Computed values

Calculations on the Mo2Nb3W3 (100) surface (#71) (9.0 Å thin film) with HSE yield an electron work function of 4.6 eV.